First-principles data

formula; space group; case; measured; method; band gap in PBEsol [eV]
beta-Li3N; -; compare: structure; Li3N (P6/mmm): band gap = 2.2 eV (300 K); DFT (PBEsol); 1.20
ZrPt5GaAl; I4mm; compare: mixture; -; DFT (PBEsol); 0.00